Simulation summary

HfZrS₂TeSe [P3m1, trigonal], 2:2 superlattice by PBE+D3(BJ) (remark: doubtful) → lattice constant c 24.25 Å